DFT results

K2NiO2 (space group I4/mmm) (temperature: 300) was studied in r2SCAN+U, where its Γ_4ph/Γ_total of heat-carrying phonons at 300 K (r2SCAN+U, BTE) equals 20.0 % and its thermal-conductivity-weighted median phonon mean free path Λ_50 at 300 K (Boltzmann transport, r2SCAN with Hubbard U) equals 11.5 nm.